Task: estimate the rev-vdW-DF2 result for monolayer H-WSTe (S-W-Te from bottom to top) on monolayer WSe2 with AbA CaC stacking (site order bottom to top, uppercase = anion, coherently strained layers) (remark: not checked against measurements; sensitive to the choice of valence shells).
Answer: energy relative to AbA BcB stacking 8.35 meV per unit cell and van der Waals gap (distance between facing atomic planes) 3.086 Å

Q: What does r2SCAN+rVV10 give for a bilayer of WSSe (S-W-Se from the bottom) on MoSSe (Se-Mo-S from the bottom) in AbA AbA stacking (sites lettered from the bottom, anions in capitals, strained to a common lattice) (remark: not checked against measurements)?
A: The energy relative to AbA BcB stacking is 72.61 meV per unit cell, the van der Waals gap (distance between facing atomic planes) is 3.713 Å and the electrostatic potential difference (vacuum above minus vacuum below) is -8.8 mV.

Task: estimate the rev-vdW-DF2 result for a parallel MoSe2 bilayer at 50% of the in-plane displacement from AbA BcB to AbA CaC (biaxial strain ε = -4%, site order: bottom to top, uppercase = anion) (remark: not checked against measurements; sensitive to the choice of valence shells).
Answer: energy relative to AbA BcB stacking 14.15 meV per unit cell and van der Waals gap (distance between facing atomic planes) 3.342 Å

Task: estimate the HSE06-D3(BJ) on r2SCAN+rVV10 geometries result for a bilayer of H-MoSTe (S-Mo-Te from the bottom) on MoSe2 in AbA AbA stacking (sites lettered from the bottom, anions in capitals, strained to a common lattice) (remark: not checked against measurements; sensitive to the layer spacing, which this method didn't relax).
Answer: energy relative to AbA BcB stacking 147.00 meV per unit cell

Q: What does HSE06-D3(BJ) on r2SCAN+rVV10 geometries give for a bilayer of WSSe (S-W-Se from the bottom) in AbA AbA stacking (stacking sequence read from the bottom up, capital letters denote anions) (remark: not checked against measurements; sensitive to the layer spacing, which this method didn't relax)?
A: The energy relative to AbA BcB stacking is 135.07 meV per unit cell.

Q: What does rev-vdW-DF2 give for a vdW bilayer with a MoSe2 lower layer and a WSSe upper layer (inner Se, central W, outer S) stacked AbA CaC (site order bottom to top, uppercase = anion, coherently strained layers) (remark: not checked against measurements; sensitive to the choice of valence shells)?
A: The energy relative to AbA BcB stacking is -1.61 meV per unit cell and the van der Waals gap (distance between facing atomic planes) is 3.194 Å.

Task: estimate the r2SCAN+rVV10 result for a parallel bilayer of H-MoTe2 midway between AbA BcB and AbA CaC stacking (biaxial strain ε = +2%, site order: bottom to top, uppercase = anion) (remark: not checked against measurements).
Answer: energy relative to AbA BcB stacking 20.56 meV per unit cell and van der Waals gap (distance between facing atomic planes) 3.663 Å

Task: estimate the r2SCAN+rVV10 result for monolayer H-WSTe (Te-W-S from bottom to top) on monolayer MoSe2 with AbA CaC stacking (site order bottom to top, uppercase = anion, coherently strained layers) (remark: not checked against measurements).
Answer: energy relative to AbA BcB stacking -8.06 meV per unit cell, van der Waals gap (distance between facing atomic planes) 3.448 Å, electrostatic potential difference (vacuum above minus vacuum below) -1286.1 mV, rigid-layer shear mode frequency 15.5 cm-1, interlayer breathing frequency ωLB in the rigid-layer model 26.2 cm-1 and interlayer electron transfer (bottom to top) -6.05 ×10¹² cm⁻²

Q: What does HSE06-D3(BJ) on r2SCAN+rVV10 geometries give for a bilayer of MoSSe (S-Mo-Se from the bottom) in AbA AbA stacking (sites lettered from the bottom, anions in capitals) (remark: not checked against measurements; sensitive to the layer spacing, which this method didn't relax)?
A: The energy relative to AbA BcB stacking is 131.81 meV per unit cell.

Task: estimate the rev-vdW-DF2 result for a parallel bilayer of MoS2 midway between AbA BcB and AbA CaC stacking (at -1% biaxial strain, sites lettered from the bottom, anions in capitals) (remark: not checked against measurements; sensitive to the choice of valence shells).
Answer: energy relative to AbA BcB stacking 15.57 meV per unit cell and van der Waals gap (distance between facing atomic planes) 3.152 Å

Q: What does optB86b-vdW give for a parallel WS2 bilayer at 50% of the in-plane displacement from AbA BcB to AbA CaC (biaxial strain ε = +2%, site order: bottom to top, uppercase = anion) (remark: not checked against measurements; sensitive to the choice of valence shells)?
A: The energy relative to AbA BcB stacking is 15.76 meV per unit cell and the van der Waals gap (distance between facing atomic planes) is 3.161 Å.

Task: estimate the rev-vdW-DF2 result for a bilayer of MoSSe (Se-Mo-S from the bottom) on MoSe2 in AbA AbA stacking (site order bottom to top, uppercase = anion, coherently strained layers) (remark: not checked against measurements; sensitive to the choice of valence shells).
Answer: energy relative to AbA BcB stacking 71.40 meV per unit cell and van der Waals gap (distance between facing atomic planes) 3.794 Å

Task: estimate the r2SCAN+rVV10 result for a parallel bilayer of WSe2 in AbA AbA stacking (at -4% biaxial strain, sites lettered from the bottom, anions in capitals) (remark: not checked against measurements).
Answer: energy relative to AbA BcB stacking 59.84 meV per unit cell and van der Waals gap (distance between facing atomic planes) 3.877 Å

Task: estimate the RPA@PBEsol on r2SCAN+rVV10 geometries result for a parallel bilayer of WS2 on MoS2 midway between AbA BcB and AbA CaC stacking (site order bottom to top, uppercase = anion, coherently strained layers) (remark: not checked against measurements; sensitive to the layer spacing, which this method didn't relax).
Answer: energy relative to AbA BcB stacking 12.19 meV per unit cell

Task: estimate the RPA@PBEsol on r2SCAN+rVV10 geometries result for a parallel bilayer of H-WTe2 on H-MoTe2 midway between AbA BcB and AbA CaC stacking (site order bottom to top, uppercase = anion, coherently strained layers) (remark: not checked against measurements; sensitive to the layer spacing, which this method didn't relax).
Answer: energy relative to AbA BcB stacking 18.63 meV per unit cell

Task: estimate the HSE06-D3(BJ) on r2SCAN+rVV10 geometries result for a vdW bilayer with a WSe2 lower layer and a WSSe upper layer (inner Se, central W, outer S) stacked AbA CaC (site order bottom to top, uppercase = anion, coherently strained layers) (remark: not checked against measurements; sensitive to the layer spacing, which this method didn't relax).
Answer: energy relative to AbA BcB stacking -0.21 meV per unit cell